Simulation summary

Within transition-state theory on PBE0-D3(BJ), the gas-phase reaction SiH3(NSi2H6) + NH3 → SiH2(NH2)(NSi2H6) + H2 (NSi2H6: disilylamido) (remark: not checked against measurements; the barrier from the reactants' complex may be much higher) is found to have a log10 k_eff (s⁻¹) per molecule at 100 Pa co-reactant pressure and 200 °C of -11.7, a log10 k_eff (s⁻¹) per molecule at 100 Pa co-reactant pressure and 300 °C of -9.3 and a log10 k_eff (s⁻¹) per molecule at 100 Pa co-reactant pressure and 400 °C of -7.5.
Within B3LYP-D4/C-PCM with no outer waters, [Ge(C3H3O4)(OH)3] in water (tetrahedral, singlet, ligand bound by 1 carboxyl O, protonated at carboxyl O; ligand, in any protonation state: malonate) is found to have an O–H distance for the bond involving the most positive hydrogen atom of 0.977 Å, a zero point energy E_ZP of 279.3 kJ/mol and a number of atoms directly bonded to the germanium atom of 4.
the gas-phase dissociation Mo(iPrCp)H2⁺ (rearranged) → MoH2⁺ (rearranged) + iPrCp was studied in ωB97M-V//ωB97X-D3(BJ) (remark: not checked against measurements), where its fragmentation energy at 0 K equals 4.18 eV.
the gas-phase addition of SiH2Cl2 to MoO2F2 to form MoO(SiH2ClO)ClF2 was studied in PW6B95-D3(BJ)//ωB97X-D3(BJ) (remark: not checked against measurements), where its 298 K reaction enthalpy equals -51.6 kJ/mol.
Within r2SCAN+rVV10, hydroxylated α-Al2O3(0001) (15.3 bridging OH per nm²) with adsorbed Si3H8 (coverage 0.73 × 10¹⁴ cm⁻², molecular state) is found to have an adsorption-induced vacuum level shift of 0.09 eV.
Within r2SCAN+rVV10//rev-vdW-DF2, H adatom on Mo(110) already carrying 12.5 NH species/nm² (surface cell area 1.12 nm²) (remark: the same calculation in rev-vdW-DF2 missed its lab check on clean surfaces) is found to have a H2(g)-referenced formation energy of -0.48 eV and a ΔΔE_ads vs. clean surface (positive = weaker binding) of 0.33 eV.
Within r²SCAN, a Mg_Ga-H_i pair in GaN (gallium nitride) (charge 0, Cs symmetry, local vibrational mode: the 2nd highest of 4, a bend or wag of H across its bond to N) is found to have a fraction of the mode's kinetic energy localized on the defect's H atom of 0.97 and a polar angle θ of the displacement relative to c (defect H) of 19 degrees.
A random distribution of silicon vacancies in RhSi (rhodium silicide) (Pnma, No. 62) (c = 6.0/100 per lattice site, or 12% relative to Si sites only) was studied in PBEsol (remark: a cell changed shape, which a film might not allow), where its r.m.s. atomic displacement √⟨u²⟩ relative to the lattice sites equals 0.12 Å and its largest principal strain against the perfect crystal at equal volume (in any cell, uncertain by up to 2 points) equals 4.0 %.
Within HSE06-D3(BJ)//r2SCAN+rVV10, the reaction Hf* + 4 F* + 3 HCOOH(g) → Hf vacancy + HfF(HCOO)3(g) + 3 HF(g) at a top Hf atom (originally bonded to 6 F) on (100) surface of HfF4 (1.52 nm² surface cell) (remark: r2SCAN+rVV10 missed its lab check on which materials etch) is found to have an overall ΔE per removed atom of 3.70 eV.
scission of surface-bound CHCHO into surface-bound HCO and CH on Rh(111) was studied in RPBE//rev-vdW-DF2, where its activation energy from the adsorbed reactant equals 0.62 eV.
Within RPBE on rescaled r2SCAN geometries, a free-standing (0001) slab, 0.99 nm thick, of WC (tungsten carbide) (P-6m2, No. 187) (7 atomic planes thick, tungsten outermost on each side) (remark: not checked against measurements) is found to have an E − E_bulk per atom (0 K, μ of excess atoms set to that of metallic W) of 0.419 eV atom⁻¹ and an excess energy per unit nominal surface area at 0 K with metallic tungsten as the reference for surplus atoms of 3.15 J/m2.
aqueous Si-O scission with H2F3⁻ as the etching species (Si(OSiH3)2F-OSiH3 cluster for SiO2) (3 extra explicit H2O, [etchant] = 1 M, associative pathway) was studied in ωB97M-V/C-PCM//B3LYP-D4 (remark: this method missed its lab check), where its reactant-complex free energy at 25 °C, referenced to the free reactants equals 36.1 kJ/mol, its G(TS1) − G(separated reactants) for Si–F bond formation with H transfer at 25 °C equals 58.8 kJ/mol, its relative Gibbs energy of the intermediate adduct (25 °C, separated reactants taken as zero) equals 23.0 kJ/mol, its G_rel of the second TS (Si–O bond rupture with 2 H transfers, 25 °C, isolated reactants = 0) equals 52.0 kJ/mol and its G(product complex) − G(separated reactants) at 25 °C equals 12.4 kJ/mol.
anatase TiO2 with 1 Dy for Ti and 1 F for O in 8 formula units (lowest arrangement found, stress-free, space group Cm) was studied in r2SCAN+rVV10 (remark: not checked against measurements; the anatase cell is probably only metastable), where its average Ti–ligand bond length equals 1.937 Å, its shortest Ti bond length equals 1.856 Å, its effective number of neighbours coordinating titanium equals 5.8, its largest deviation of Ti from its ideal lattice site equals 0.28 Å, its average Dy–ligand bond length equals 2.219 Å and its shortest Dy bond length equals 2.129 Å.
An O atom (bonded to 1 In and 3 Zn; 3.80 Å from the defect) at an O vacancy (charge 0; the missing O was bonded to 1 In, 1 Ga and 2 Zn; nearest metals Ga at 1.5 Å, In at 2.0 Å, Zn at 2.1 Å, Zn at 2.8 Å and Zn at 2.9 Å) in amorphous phase of In-Ga-Zn-O with 5:1:6 cation stoichiometry was studied in r²SCAN (remark: not checked against measurements; a learned potential made the glass; with the core hole its sign may differ), where its initial-state O 1s binding energy relative to the average for oxygen in the defect-free film equals 0.21 eV and its defect-induced initial-state shift in the O 1s binding energy of the same atom equals -0.22 eV.
A surface O atom (bonded to 3 Hf, and to Mo of the adsorbate; 1.2 Å below the adsorbate-free surface's top heavy atom) beside the adsorbed product of the step O-MoF5* + H2O → O-MoF4(OH)* + HF (earlier: MoF6 binds at O-H and loses F as HF) on hydroxylated monoclinic HfO2(-111), with 2.3 terminal OH and 2.3 bridging OH per nm² (coverage 0.76 per nm²) was studied in r2SCAN+rVV10 (remark: the product may have lower forms), where its smallest bond length d(O–Hf) equals 2.24 Å, its distance from O to its farthest bonded Hf neighbor equals 2.28 Å and its oxygen–molybdenum bond distance to the adsorbate equals 2.03 Å.
perovskite SrTiO3:Hf (1 Hf_Ti per 4 f.u.) (film orientation: (111), biaxial strain: +2%, SG: P1, axes: pseudocubic, a ≤ b ≤ c) was studied in LDA (remark: not checked against measurements; for one orientation of the dopants), where its lattice constant a equals 3.926 Å, its lattice constant b equals 3.929 Å, its lattice parameter c equals 3.955 Å, its V/Z equals 60.98 Å^3, its mean metal–anion–metal bridging angle between octahedra equals 165.4 degrees and its greatest deviation of any interaxial angle from 90° equals 1.6 degrees.
a free-standing (-111) film of 10 cation layers cut from monoclinic (P21/c) Hf0.5Zr0.5O2 (Hf and Zr in alternate planes, bare) was studied in r2SCAN+rVV10 (remark: not checked against measurements), where its ECoN in cation layer 1 (numbered from the side with the higher vacuum level) equals 5.8, its ECoN in cation layer 2 (numbered from the side with the higher vacuum level) equals 6.8, its ECoN in cation layer 3 (numbered from the side with the higher vacuum level) equals 6.7, its ECoN in cation layer 4 (numbered from the side with the higher vacuum level) equals 6.7, its ECoN in cation layer 5 (numbered from the side with the higher vacuum level) equals 6.7 and its ECoN in cation layer 6 (numbered from the side with the higher vacuum level) equals 6.7.
Within r²SCAN, an H atom (of a hydroxyl; nearest O at 0.995 and 1.76 Å; its O has Zn at 1.94 Å (which has 4 O), Zn at 1.95 Å (4 O), In at 2.56 Å (4 O)) at interstitial H (charge -1; as a hydroxyl; nearest metals Zn at 2.4 Å, Zn at 2.4 Å, Zn at 2.4 Å, Zn at 2.9 Å and Zn at 3.0 Å) in amorphous-phase InGaZnO4 (remark: such values missed their lab check, which had only other elements; a learned potential made the glass; metals trap two of the electrons, and in HSE06 such forms are almost never as stable as charge +1; includes a lasting rearrangement of the glass) is found to have a ²H C_Q of 0.205 MHz and a η_Q of 0.03.
Within r2SCAN-D4//PBE0-D3(BJ), the gas-phase reaction Hf(NMe2)4(OMe2) → Hf(NMe2)4 + Me2O (remark: not checked against measurements) is found to have an enthalpy of bond dissociation at 298 K of 38.8 kJ/mol.
the dissociation step *CH2C → *CH2 + *C on the (110) facet of RhAl terminated by both Al and Rh was studied in rev-vdW-DF2 (remark: this method missed its lab check), where its activation energy from the adsorbed reactant equals 2.19 eV.
Within HSE06-D3(BJ)//r2SCAN+rVV10, the reaction HfCl4 → HfCl3* + Cl* (opening one of the surface's Si-O bonds) on amorphous SiO2 functionalized with 4.1 Si-CH3 groups per square nanometer (1.45 nm² supercell) (remark: not checked against measurements; may include the release of crowding strain; one patch of a glass that a learned potential made; the slab may have a lower form) is found to have an E(adsorbed products) − E(separated reactants) of -1.53 eV.
Within r²SCAN, a vacancy of O next to a vacancy of Zr in monoclinic ZrO2 (P21/c) (charge -2, on the O site with 3 Zr at 2.05 to 2.16 Å, atom: O with 2 Zr at 1.94 to 2.02 Å, 2.1 Å from the defect) is found to have a ground-state partial charge on oxygen from Bader analysis of -1.21 e and a defect-induced change in the Bader charge on oxygen of 0.09 e.
Within RPBE ΔSCF on r2SCAN+rVV10 geometries, a surface Al atom (bonded to 6 Ru and 3 Al, and to N of the adsorbate; 0.1 Å above the adsorbate-free surface's top heavy atom) beside intact adsorbed NH on pristine RuAl(110) (adsorbed at a surface density of 1.00 × 10¹⁴ per cm²) (remark: its lab check passed, but had no case like this; its calibration, in a metal, may not carry over) is found to have an Al 2p3/2 BE (vs. E_F, one-point calibration to experiment) of 72.11 eV.
An O atom (bonded to 1 In and 2 Ga; 3.16 Å from the defect) at interstitial H (charge -1; as a hydroxyl; nearest metals In at 2.6 Å, In at 2.7 Å, Ga at 2.8 Å, In at 2.8 Å and In at 3.0 Å) in amorphous indium gallium oxide with an atomic In:Ga ratio of 1:1 was studied in r²SCAN (remark: such values missed their lab check; a learned potential made the glass; the structure isn't a minimum in HSE06; metals trap two of the electrons, and in HSE06 such forms are almost never as stable as charge +1; includes a lasting rearrangement of the glass), where its NQCC C_Q for ¹⁷O equals 4.69 MHz and its η_Q equals 0.55.
Within LAK on r2SCAN geometries, β-Ga2O3 (space group C2/m) doped with 3.2×10²¹ cm⁻³ Zr (8.33% substitution on the Ga sublattice) (neutral dopants periodically arranged on sites with 6-fold oxygen coordination, undoped lattice constants from r2SCAN, SOC omitted) (remark: not checked against measurements) is found to have an unfolded spectral weight at the Fermi level of 52 %, a Zr character of the band at the Fermi surface of 29 % and a replaced-atom character of the undoped band at the Fermi surface of 4.0 %.
the decomposition of the SiH adsorbate to H and Si adatoms on cobalt (0001) was studied in harmonic transition-state theory on r2SCAN+rVV10//rev-vdW-DF2 (remark: the same calculation in rev-vdW-DF2 missed its lab check on barriers; the saddle is mainly another motion than the bond's breaking), where its lg(k_fwd/s⁻¹) at 200 °C equals 8.0, its lg(k_fwd/s⁻¹) at 300 °C equals 8.9, its lg(k_fwd/s⁻¹) at 400 °C equals 9.6 and its log10 k_b (s⁻¹ per site, unit coverages) at 300 °C equals 8.1.
Within rev-vdW-DF2//r2SCAN+rVV10, the reaction Ge2H5* → GeH2* + GeH3* (decomposition of an adsorbed fragment; the group's GeH3 moves to a surface Ge atom that is three or more bonds from its site, and its Ge atom bonds to a surface Ge atom that is bonded to its site) at the two atoms of one dimer (Ge-Ge2H5 and Ge-H) on Ge-terminated Si(001)-(2×1), clean apart from the reaction site, with Ge as the top atomic layer (2.36 nm² surface cell) (remark: r2SCAN+rVV10 missed its lab check on barriers; a lower path may exist; other bonds change too) is found to have an activation barrier of 2.03 eV and an activation energy of the reverse reaction starting from an intermediate of 2.70 eV.
Within r2SCAN+rVV10, the etch step (*Ge)2(*GeH)GeH + HF(g) + H2O(g) → (*Ge)2(*GeH)GeF + H2(g) + H2O(g) (HF replacing H, with H2O as the proton's relay) on Ge(100)(2×1) with two H atoms per dimer (one on each Ge) (1.28 nm² surface cell) is found to have a lower limit of the transition-state imaginary vibrational frequency of 573 cm⁻¹.
Within DD-PBE0, N_O in amorphous In-Ga-Zn-O (In:Ga:Zn = 2:1:3) (fourfold O site in the pristine host, with Ga at 1.87 Å and Zn at 1.97, 2.02 and 2.20 Å) (remark: a learned potential made the glass; not checked against measurements, and a related check on crystals missed; one site in one model) is found to have a (+1/-1) thermodynamic transition level below the conduction band edge of 1.11 eV and a (+1/-1) thermodynamic transition level above the valence band edge of 1.91 eV.
a V_O–NH complex near the a-SiO2/a-InGaZnO4 interface (model 2) (in the amorphous InGaZnO4, 3.2 Å away from interface 1) was studied in HSE06 (remark: one site in one model; the passivant doesn't stay bonded at the defect), where its net spin moment of the cell at charge 0 equals 0.00 μB.
Within r2SCAN+rVV10//rev-vdW-DF2, scission of CH3CHO* into CH3CO* and H* on the (100) face of the δ phase of Ni2Si terminated by Ni (axes b < a < c) (remark: not checked against measurements) is found to have an energy of reaction with all species adsorbed separately of -0.34 eV.
A Zn atom (neighbours O at 1.96, 1.98, 1.99 and 2.07 Å; nearest metal In at 2.98 Å; 2.23 Å from the defect) at an O vacancy (charge +1; the missing O was bonded to 1 Ga and 3 Zn; nearest metals Ga at 1.8 Å, Zn at 2.1 Å, Zn at 2.2 Å, Zn at 2.2 Å and In at 2.9 Å) in amorphous phase of In-Ga-Zn-O with 1:1:2 cation stoichiometry was studied in LAK on r2SCAN geometries (remark: not checked against measurements; a learned potential made the glass; it may ionize in a larger cell; the isotropic part lacks core polarization; this form is never the stable one in HSE06), where its A_iso(⁶⁷Zn) equals 15.2 MHz, its ⁶⁷Zn hyperfine coupling A_xx (smallest-magnitude principal value) equals 12.3 MHz, its ⁶⁷Zn hyperfine principal value (intermediate in magnitude) equals 14.2 MHz and its principal ⁶⁷Zn hyperfine coupling constant of largest magnitude equals 19.1 MHz.